crystal; space group; theory; net magnetization [μB/atom]
CsNa2As; Pmmn; r2SCAN+rVV10; 0.0
wolframite-type MnWO4; -; r2SCAN+U; 0.0
ordered W0.5Mo0.5B; I41md; DFT (r2SCAN); 0.0
Sc2NiGa2; Amm2; DFT (r2SCAN); 0.0
rhombohedral LaAlO3; -; hybrid DFT (HSE06); 0.0
SrBi2O4; C2/m; hybrid DFT (HSE06); 0.0
Na5WSbS8; P-4; DFT (r2SCAN); 0.0
CsC5; C2/c; r2SCAN+rVV10; 0.0
Tl2MgB4O10; P21/c; DFT (r2SCAN); 0.0
In2MoO6; P42/mnm; r2SCANh; 0.0
MnNiGe; P-62m; DFT (r2SCAN); 1.2
In2W2O7; P21/c; DFT (r2SCAN); 0.0